First-principles data

When rhombohedral Ba1 O3 Sb1 in R-3, no. 148 is calculated with r2SCAN+rVV10, the mass density is 6.75 g/cc, the E_hull (compound itself excluded from the hull) is 38 meV atom⁻¹ and the cohesive energy is 4.99 eV per atom.
When KAg3O4 in Pm-3n is calculated with r2SCAN, the mass density is 6.62 g/cc, the E_hull (compound itself excluded from the hull) is 20 meV atom⁻¹, the cohesive energy is 3.05 eV per atom and the D(EF) is 0.39 per eV per atom.
When La2Ni2Te in P-6m2 is calculated with r2SCAN, the mass density is 6.86 g/cc, the E_hull (compound itself excluded from the hull) is 41 meV atom⁻¹, the cohesive energy is 4.75 eV per atom and the D(EF) is 0.96 per eV per atom.
We ran r2SCAN on orthorhombic Ba1 F3 I3 Ra2 in Cmme, no. 67 and found that its mass density is 6.17 g/cc, its E_hull (compound itself excluded from the hull) is 2 meV atom⁻¹ and its cohesive energy is 4.42 eV per atom.
When rhombohedral thallium tungsten oxide (Tl6WO12) in R-3, no. 148 is calculated with r2SCAN, the mass density is 10.27 g/cc, the E_hull (compound itself excluded from the hull) is -3 meV atom⁻¹ and the cohesive energy is 3.98 eV per atom.
We ran r2SCAN+rVV10 on trigonal C1 Cl2 Hf2 In3 in P-3m1, no. 164 and found that its mass density is 7.34 g/cc, its E_hull (compound itself excluded from the hull) is 57 meV atom⁻¹, its cohesive energy is 4.98 eV per atom and its D(EF) is 0.27 per eV per atom.
We ran r2SCAN+rVV10 on tetragonal As2 Ge1 Sr1 in I-42d, no. 122 and found that its mass density is 4.89 g/cc and its cohesive energy is 3.70 eV per atom.
When tetragonal sodium lithium arsenide (Na2Li7As3) in I4/mmm, no. 139 is calculated with PBEsol, the mass density is 2.85 g/cc.
We ran r2SCAN on hexagonal beryllium tungsten nitride (BeWN2) in P63mc, no. 186 and found that its mass density is 10.35 g/cc, its E_hull (compound itself excluded from the hull) is -92 meV atom⁻¹ and its cohesive energy is 6.25 eV per atom.
When tetragonal intermetallic K3Li2Au in P4/nmm, no. 129 (without spin polarization) is calculated with r2SCAN, the mass density is 1.99 g/cc, the cohesive energy is 1.69 eV per atom and the D(EF) is 0.467 per eV per atom.
When tetragonal yttrium rhodium boride (YRh2B2) in I4/mmm, no. 139 is calculated with PBE, the mass density is 7.62 g/cc, the E_hull (compound itself excluded from the hull) is 44 meV atom⁻¹, the cohesive energy is 6.30 eV per atom and the D(EF) is 0.27 per eV per atom.
We ran optB86b-vdW on BiTi2NCl2 in P2/m and found that its mass density is 5.38 g/cc and its D(EF) is 0.372 per eV per atom.
When orthorhombic cesium palladium iodide (Cs2PdI4) in Immm, no. 71 is calculated with r2SCAN+rVV10, the mass density is 3.92 g/cc, the E_hull (compound itself excluded from the hull) is 128 meV atom⁻¹ and the cohesive energy is 2.71 eV per atom.
When cubic strontium yttrium sulfide (SrYS2) in Fd-3m, no. 227 is calculated with r2SCAN, the mass density is 4.20 g/cc, the E_hull (compound itself excluded from the hull) is 31 meV atom⁻¹ and the D(EF) is 0.37 per eV per atom.
When hexagonal intermetallic RbBaBi in P63/mmc, no. 194 is calculated with r2SCAN+rVV10, the mass density is 5.77 g/cc, the E_hull (compound itself excluded from the hull) is -63 meV atom⁻¹ and the cohesive energy is 2.80 eV per atom.
We ran r2SCAN+rVV10 on monoclinic lithium beryllium fluoride (LiBe2F5) in C2/c, no. 15 and found that its mass density is 2.29 g/cc, its E_hull (compound itself excluded from the hull) is 24 meV atom⁻¹ and its cohesive energy is 5.16 eV per atom.